- free-standing Hf0.5Zr0.5O2 slab (parent phase: antipolar orthorhombic Pbca, orientation: (010), cation layers: 2), hkl relative to a 10.0 Å × 5.2 Å × 5.1 Å cell, alternating Hf and Zr cation planes, unpassivated: HSE06 on r2SCAN+rVV10 geometries (remark: not checked against measurements; the film left that phase as it relaxed, and what it became depends on the search) slab energy in excess of the bulk crystal divided by the total area of both surfaces 1.204 J m⁻², energy difference E − Em (m: bulk monoclinic P21/c phase) 1009.0 meV per cation, absolute electrostatic potential energy difference between the vacuum regions on either side of the slab 0.04 eV
- freestanding (001)-oriented ZrO2 thin film 6 cation layers thick, cut from the ferroelectric orthorhombic Pca2_1 phase, polar direction c, O exchanged for NH at a coverage of 2 per 27 Å² per face, face signs follow the as-cut polarization: LDA on r2SCAN+rVV10 geometries (remark: not checked against measurements; the film left that phase as it relaxed, and what it became depends on the search) surface excess energy per unit area, averaged over the top and bottom surfaces and referenced to the crystal and free NH3 and H2O at 0 K 3.040 J m⁻², relative energy (references: monoclinic P21/c bulk, free NH3 and free H2O, 0 K) 884.2 meV per cation
- unsupported 8-cation-layer HfO2 (100) slab cleaved from the tetragonal P42/nmc phase, orientation referred to a 3.6 Å × 3.6 Å × 5.2 Å cell, in-plane strain εxx = εyy = +3%, uncovered faces: LDA on r2SCAN+rVV10 geometries (remark: not checked against measurements; the film left that phase as it relaxed, and what it became depends on the search) (E_slab − N·E_bulk)/(2A), with E_bulk at the same strain as the slab 1.467 J m⁻², energy relative to the unstrained bulk monoclinic (P21/c) phase 649.9 meV per cation, absolute electrostatic potential energy difference between the vacuum regions on either side of the slab 0.00 eV